PET-OMAD-S (machine-learned potential) predicts that CsGaP [Immm] has a volume of 32 Å³/atom.

rev-vdW-DF2 predicts that the Hf_Sr defect (9-fold site) in InIr₂Sr₂Si [P4mm, No. 99] (1-in-8 replacement) (remark: doubtful: it includes the strain energy of another functional's geometry) has a substitution energy of 0.6 eV.